Computed values

According to LDA+U, calcium zinc oxide (Ca<sub>2</sub>ZnO<sub>3</sub>) in Immm has a Hill shear modulus of 65.60 GPa, an E<sub>Hill</sub> of 170.9 GPa, a Poisson's ratio ν<sub>H</sub> in the Hill approximation of 0.303, a longitudinal wave speed c<sub>L</sub> in a polycrystal of 7.136 km/s and a polycrystalline shear wave velocity of 3.795 km/s. At the HSE12 level, the (110) face of Ta-Nb-Mo compound Ta<sub>4</sub>Nb<sub>4</sub>Mo in I4/mmm (13.8 Å film) shows a computed band gap E<sub>g</sub> of 0.00 eV. According to PBEsol+D3(BJ), the (100) surface plane of CuIn2AsTe2 in I-4m2 (t_film = 4.4 Å) has a computed band gap E<sub>g</sub> of 0.35 eV. According to HSE06, the (100) surface of BeAg2SnS4 in I-4 (5.6 Å film) has a surface energy of 0.56 J m-2. According to HSE06, the W-Ni-Ir-Co compound W<sub>2</sub>Ni<sub>3</sub>IrCo<sub>2</sub> in Pm (remark: doubtful: the cells may be in different spin or electronic states, so their differences needn't come from the stated change) has a density of states within about 0.4 eV of the Fermi energy of 0.451 states/eV per atom and an enthalpy of mixing ΔH<sub>mix</sub> from the Ama2 end members WIr<sub>2</sub>Co and WNi<sub>2</sub>Co of 56.26 meV/atom. At the SCAN level, barium gallium oxide (Ba<sub>2</sub>Ga<sub>2</sub>O<sub>5</sub>) in C2/m (remark: doubtful) shows a hole conductivity effective mass (directional harmonic mean) of 1.393 mₑ. According to PBEsol, the (11-20) surface of Zr3NbC2N2 in P-6m2 (4.8 Å film) has a surface energy of 3.14 J m-2. According to PBEsol, ordered BaMgAgAl<sub>0.25</sub>Ga<sub>0.75</sub> in R3m has an E<sub>form</sub> of -0.24 eV per atom. At the PBEsol level, the (0001) face of Co-Cu compound CoCu in R-3m (16.4 Å film) shows a work function φ of 5.09 eV. At the MACE-MPA-0 (machine-learned potential) level, strontium calcium selenide (Sr<sub>2</sub>CaSe<sub>3</sub>) in Cmcm shows a bulk modulus B of 41 GPa. According to r2SCAN, a neutral Nb-on-W antisite in Nb2WSi6 in C222 (36-atom cell) has a density of states within about 0.4 eV of the Fermi energy of 0.291 states/eV per atom. At the r2SCAN level, a neutral P-on-Te antisite defect (site 2 of 2) in La<sub>8</sub>NP<sub>3</sub>Te<sub>4</sub> in R-3m (32-atom cell, from the pure elements) shows a ΔE<sub>f</sub> of 0.39 eV.